Computed values

* Cd3Zr2 in P4/nmm: HSE (remark: doubtful) electronic density of states near the Fermi level (within about 0.2 eV) 0.552 states/eV per atom
* HfCuLiBr6 in R3, +0.75% shear strain between [1-100] and [0001]: PET-OMat-S+D3(BJ) (machine-learned potential) min. optical phonon freq. at Γ (imag. as negative) 46.97 cm^-1